Task: estimate the r²SCAN result for an O vacancy with added 2 H near the interface of La-doped HfO2/SiO2 on Si(001) (0.2 Å into amorphous HfO2 from interface 2, the first SiO2/HfO2 interface) (remark: one site in one model; the same calculation in HSE06 missed its lab check).
Answer: transition level above valence band of Si (+2/0) 0.59 eV

Task: estimate the HSE result for W on Si's site near the interface of SiO2 on Si(001) (model 3) (1.4 Å into the amorphous SiO2 from interface 2, at a site bonded to 4 O) (remark: one site in one model; one charge is only metastable; a lower electronic state wasn't relaxed; not converged with the cell's size; this method missed its lab check).
Answer: transition level above valence band of Si (+2/+1) -0.75 eV, transition level below conduction band of Si (+2/+1) 1.88 eV, transition level above valence band of amorphous SiO2 (+2/+1) 3.31 eV and transition level below conduction band of amorphous SiO2 (+2/+1) 4.17 eV